First-principles data

Y4CdAs4S in R3m (+2% uniaxial strain along [0001], other dimensions held) was studied in DFT (PBE), where its hole mass (harmonic mean over directions) equals 1.742 m_e, its energy relative to the unstrained cell equals 2.671 meV/atom and its uniaxial stress, positive in tension equals 1.396 GPa.